Computed values

PBEsol run on Mg₆In₂Ga in P6̄2m, neutral interstitial carbon, relative to the pure elements, supercell of 27 atoms (remark: doubtful) finished: formation energy E_f = 2.08 eV
HSEsol run on ScPdSi, film with its surfaces parallel to the (112̄0) planes, thickness t ≈ 11 Å (ordered-cell indices), Au substitution at the outermost Pd sites finished: work function = 4.59 eV
HISS run on CaOBr, tellurium incorporated on the bromine sublattice in a sheet, 1 in every 8 substituted (remark: doubtful) finished: electron affinity χ = 5.73 eV
r²SCAN+SOC run on MoAl5 in R-3c, In substituting for Mo, 1 in 8 finished: N(E) within ~0.4 eV of E_F = 0.330 states/eV per atom